Simulation summary

* ordered In₀.₂₅Al₀.₇₅P (P4̄3m, #215), Pt-for-Al substitution, alloy with an ordered atomic arrangement: r2SCAN distance from the Pt atom to its nearest neighbour, P (charge -2) 2.36 Å, displacement of the Pt atom from the lattice site (charge -2) 0.02 Å
* ordered In₀.₅Al₀.₅P (P4̄m2, #115), Pt-for-In substitution: r2SCAN distance from the Pt atom to its nearest neighbour, P (charge +2) 2.34 Å, displacement of the Pt atom from the lattice site (charge +2) 0.01 Å, distance from the Pt atom to its nearest neighbour, P (charge +1) 2.35 Å, displacement of the Pt atom from the lattice site (charge +1) 0.02 Å, distance from the Pt atom to its nearest neighbour, P (charge 0) 2.35 Å, displacement of the Pt atom from the lattice site (charge 0) 0.04 Å